DFT results

Compound	Space group	Functional	Remark	Energy relative to the composition-weighted average of Li2TaNbO6 and Na2TaNbO6 in their R3 forms [meV per atom]
NaLiTaNbO6	R3	SCAN	doubtful: it includes the strain energy of another functional's geometry	16.56